Simulation summary

CeMn4Cu3O12 (space group Im-3), Fe dopant on a Cu site, 1 in 6
functional: GGA-PBEsol
electronic DOS in a window of about ±0.4 eV centered on the Fermi energy: 0.688 states/eV per atom
DOS spin polarization near EF: -13.96 %
total spin moment ms of the cell: 22.77 μ_B
largest single-site spin moment (m_max): 2.336 μ_B

Ta2Mo (space group P4/nmm), W dopant on a Mo site, 1 in 8
functional: r²SCAN
electronic DOS in a window of about ±0.4 eV centered on the Fermi energy: 0.883 states/eV per atom

HfTi4Al2C3 (space group R3m), Nb substituting for Hf, 1 in 4
functional: r²SCAN
electronic DOS in a window of about ±0.4 eV centered on the Fermi energy: 0.323 states/eV per atom

Sc2Rh5P2 (space group P4/mmm)
functional: GGA-PBEsol
electronic DOS in a window of about ±0.4 eV centered on the Fermi energy: 0.518 states/eV per atom

MnNi3Te2Se2 (space group Cmm2)
functional: optB86b-vdW
electronic DOS in a window of about ±0.4 eV centered on the Fermi energy: 0.668 states/eV per atom

TiSn3SAsSe6 (space group Cm), far pair
functional: rVV10
electronic DOS in a window of about ±0.4 eV centered on the Fermi energy: 0.361 states/eV per atom

Ca2Pt3InGa4 (space group C222), Zn dopant on a Ga site (site 1 of 3), 1 in 12
functional: optB88-vdW
electronic DOS in a window of about ±0.4 eV centered on the Fermi energy: 0.446 states/eV per atom

Zr3Au2In (space group P4/mmm), W dopant on a Zr site (next to 4 Au, 4 In and 4 Zr), 1 in 12
functional: vdW-DF3-opt2
electronic DOS in a window of about ±0.4 eV centered on the Fermi energy: 0.884 states/eV per atom

U2Rh2In (space group P4/mbm)
functional: LDA
electronic DOS in a window of about ±0.4 eV centered on the Fermi energy: 2.446 states/eV per atom
DOS spin polarization near EF: 27.93 %
largest single-site spin moment (m_max): 0.709 μ_B

φ-Mn3Al10, Fe dopant on a Mn site, 1 in 6
functional: r²SCAN
electronic DOS in a window of about ±0.4 eV centered on the Fermi energy: 0.372 states/eV per atom
DOS spin polarization near EF: -14.40 %
total spin moment ms of the cell: 10.83 μ_B
largest single-site spin moment (m_max): 2.173 μ_B

MgLa2Ge2 (space group P4/mbm), neutral La interstitial, 30-atom cell
functional: vdW-DF
electronic DOS in a window of about ±0.4 eV centered on the Fermi energy: 0.460 states/eV per atom

Sc3SnN2 (space group P63/mmc), O substituting for N, 1 in 12
functional: LDA
electronic DOS in a window of about ±0.4 eV centered on the Fermi energy: 0.268 states/eV per atom

Cu3Sn (space group P63/mmc), Ir dopant on a Cu site, 1 in 18
functional: TM
electronic DOS in a window of about ±0.4 eV centered on the Fermi energy: 0.316 states/eV per atom

NbW2SnS8 (space group P3m1), Cr dopant on a W site (site 2 of 2), 1 in 6
functional: HSE
remark: doubtful: the cells may be in different spin or electronic states, so their differences needn't come from the stated change
electronic DOS in a window of about ±0.4 eV centered on the Fermi energy: 0.101 states/eV per atom
total spin moment ms of the cell: 2.651 μ_B

PdCu2In (space group P4/mmm), neutral vacancy on the Cu sublattice, 32-atom cell
functional: TM
electronic DOS in a window of about ±0.4 eV centered on the Fermi energy: 0.361 states/eV per atom

Sc4Sn2S7N (space group Immm), far pair
functional: SCAN
remark: doubtful: the average over energy may be far from the value at the Fermi level itself, and can even change the other way
electronic DOS in a window of about ±0.4 eV centered on the Fermi energy: 0.231 states/eV per atom

Hf2TiPt2NiAl3 (space group Amm2)
functional: HSE
electronic DOS in a window of about ±0.4 eV centered on the Fermi energy: 0.268 states/eV per atom
Hill shear modulus: 86.61 GPa
VRH Young's modulus: 221.7 GPa
max. Γ phonon freq. (computed cell): 328.6 cm-1
VRH Poisson's ratio: 0.280
longitudinal acoustic velocity (polycrystalline average): 5.167 km/s

Ag4Cu5 (space group P3m1), Au dopant on an Ag site (site 3 of 4), 25% Au
functional: LAK
electronic DOS in a window of about ±0.4 eV centered on the Fermi energy: 0.285 states/eV per atom

TiMo3Te8 (space group Cm), I dopant on a Te site (site 1 of 4), 1 in 16
functional: r2SCAN+SOC
electronic DOS in a window of about ±0.4 eV centered on the Fermi energy: 0.350 states/eV per atom

ZrWMoN2 (space group Cc), neutral B interstitial, 30-atom cell
functional: r²SCAN
electronic DOS in a window of about ±0.4 eV centered on the Fermi energy: 0.397 states/eV per atom

MgLa2Pd3As4 (space group P-4m2), Ca dopant on a Mg site, 1 in 4
functional: HSE12s
electronic DOS in a window of about ±0.4 eV centered on the Fermi energy: 0.267 states/eV per atom

Ca2Pt4AuSn3 (space group C222)
functional: MS-B86bl
electronic DOS in a window of about ±0.4 eV centered on the Fermi energy: 0.421 states/eV per atom

Y5PtS4 (space group I4/mmm)
functional: HSE
electronic DOS in a window of about ±0.4 eV centered on the Fermi energy: 0.425 states/eV per atom

Ta2Se (space group P4/nmm)
functional: rMS-RPBEl
electronic DOS in a window of about ±0.4 eV centered on the Fermi energy: 0.579 states/eV per atom